Sr8Hf3Ge5O24 [I4_1/a]
functional: an optimally tuned hybrid with spin-orbit coupling
computed Eg: 6.12 eV

Ti4V8C7 [R3m], NM calculation
functional: r2SCAN meta-GGA
formation energy per atom: -0.65 eV atom⁻¹

Cd6GeTe8 [F-43m]
functional: r2SCAN+rVV10
atomic volume: 33.8 Å3/atom

In25Se24 [P-31m]
functional: r2SCAN+rVV10
atomic volume: 31.2 Å3/atom

IrSi3As3 [Cm]
functional: HSE06 hybrid DFT
atomic volume: 18.3 Å3/atom

LiScZr11O23 [P1], (011)-oriented surface
functional: r2SCAN meta-GGA
surface energy γ: 1.24 J/m²

Ca10V6O25 [P-6], (11-22)-oriented surface
functional: r2SCAN+U
surface energy γ: 0.79 J/m²

Cs2KCu44Ag6 [P3]
functional: r2SCAN meta-GGA
theoretical density: 7.01 g cm⁻³
decomposition energy (negative if stable): 36 meV per atom
atomization energy per atom: 3.56 eV atom⁻¹
DOS at the Fermi level: 0.32 per eV per atom

MgNi4As2 [P42/mnm], (201) surface, no spin
functional: r2SCAN meta-GGA
WF: 4.54 eV

Hf4Sb2Te3S8 [P3]
functional: HSE06 hybrid DFT
computed Eg^dir: 0.52 eV
computed band gap including spin-orbit coupling: 0.27 eV

Ba2ScIr2O2 [I4/mmm]
functional: r2SCAN meta-GGA
modulus of rigidity (G): 33 GPa
Young's modulus: 87 GPa

Ba4Be3SiO6N2 [C2/m]
functional: r2SCAN+rVV10
magnetization M: 0.00 Bohr magnetons per atom

AgScIn7Al7O24 [P3m1]
functional: r2SCANh
theoretical density: 5.80 g cm⁻³

Co4AlGe3 [R3]
functional: r2SCAN meta-GGA
charge-current spin polarization Pj (majority spin positive): 100 %
ωp,min over all directions: 2.60 eV
highest Drude plasma frequency along any direction: 2.87 eV
resistivity–MFP product: 31.0 10⁻¹⁶ Ω m²
ρλ figure of merit along the optimum axis: 25.8 10⁻¹⁶ Ω m²
resistivity times electron mean free path along the axis where the product is largest: 34.4 10⁻¹⁶ Ω m²

Sn2GeO6 [P4_2/mnm], gap: HSE06, wavelength: 589, thickness: 500
functional: r2SCAN with independent particles and HSE06's gap
polarization anisotropy of the absorption onset: 0.88 eV
absorption coefficient at 589 nm: 0.00 per μm
theoretical maximum solar cell efficiency for a film 500 nm thick: 0.5 %
IPA optical dielectric constant: 3.76
V-number: 34.4

YBi(BO3)2 [R-3]
functional: r2SCAN meta-GGA
atomic volume: 12.4 Å3/atom